Calculated properties

c-indium oxide, Ga incorporated on the In sublattice, charge +1, spin 1/2, on the In site with 6 O at a mean 2.18 Å, about C1 symmetry, nucleus: In with 6 O at 2.12 to 2.32 Å, 4.85 Å from the atom with the most spin / DD-PBE0 on HSE06 geometries (remark: the isotropic part lacks core polarization) / ¹¹⁵In isotropic hyperfine constant: -63.6 MHz / ¹¹⁵In dipolar hyperfine coupling T (A∥ = A_iso + 2T): 1.44 MHz